Co<sub>2</sub>P<sub>2</sub>O<sub>7</sub> (dicobalt diphosphate) (space group P2<sub>1</sub>/c), (010)-oriented surface, film thickness 14.5 Å
functional: MACE-MPA-0 (machine-learned potential)
remark: not the ground state
surface energy per unit area: 0.4 J m⁻²

Si<sub>2</sub>GeSn (space group R-3m), B<sub>Si</sub> center (next to 3 Ge and 1 Sn), 1 out of 16
functional: PBEsol
substitution energy E<sub>sub</sub>: 1.1 eV

ScOBr, neutral O vacancy in a sheet, 24-atom cell, from the pure elements
functional: LDA
remark: doubtful: it includes the strain energy of another functional's geometry
defect formation enthalpy ΔH<sub>f</sub>: 7.1 eV

Cs<sub>2</sub>CdPb (space group Cmcm)
functional: MACE-MPA-0 (machine-learned potential)
remark: doubtful: it relaxed to a cell whose proportions differ from the given one's by over 8%
B<sub>0</sub>: 10 GPa

InGaSSe<sub>2</sub> (space group R3m), 2D sheet, 2-layer slab
functional: HSEsol
remark: doubtful: the run may have ended in a false, metastable or unconverged electronic or spin state
computed direct gap E<sub>g</sub>,dir: 0.243 eV

Ge<sub>3</sub>Si (space group R-3), neutral Ge<sub>i</sub> center, 64-atom supercell, Si-rich conditions
functional: MACE-MPA-0 (machine-learned potential)
remark: doubtful: the cell, or its vacuum, may be too small for this result
defect formation enthalpy ΔH<sub>f</sub>: 2.2 eV

Pt<sub>3</sub>Ni<sub>4</sub> (space group R3m)
functional: PBEsol
DOS within ~0.4 eV of E<sub>F</sub>: 1.467 states/eV per atom
spin polarization near E<sub>F</sub>: -52.04 %
maximum atom-resolved spin moment: 0.804 Bohr magnetons

Ga<sub>8</sub>P<sub>6</sub>AsSb (space group Amm2), neutral Ga<sub>P</sub> center (site 3 of 3), cell size N<sub>atoms</sub> = 32
functional: r2SCAN
remark: doubtful
computed widest gap in the density of states around E<sub>F</sub>: 0.238 eV

Ca$_2$LaO$_6$Ru (space group Pc), substitutional sodium impurity at the calcium site (6-fold site), 1 in 8
functional: PBEsol
remark: not the ground state
M<sub>tot</sub> per cell: 11 Bohr magnetons
maximum atom-resolved spin moment: 1.527 Bohr magnetons

CoNi2Zn (space group P4/mmm), (110) surface, 5.3 Å film
functional: r2SCAN
total magnetic moment per atom: 0.8 μ_B/atom

Co<sub>2</sub>PtTe<sub>6</sub> (space group P-31m), (11-20)-oriented surface, film thickness 13.4 Å
functional: HSE06
workfunction: 5.4 eV

CdHg<sub>5</sub>Te<sub>6</sub> (space group Pm), neutral Va<sub>Te</sub> center (site 2 of 6), cell size N<sub>atoms</sub> = 24
functional: r2SCAN
maximum displacement of a host atom from its unrelaxed position: 3.449 Å